Calculated properties

r²SCAN run on monoclinic NaLi5B2N4 (space group P21) finished: calculated min. direct gap = 4.05 eV
r2SCAN+rVV10 run on tetragonal Na2Li4S3 (space group P4/nmm) finished: calculated density = 1.90 g/cm3, cohesive energy = 3.44 eV/atom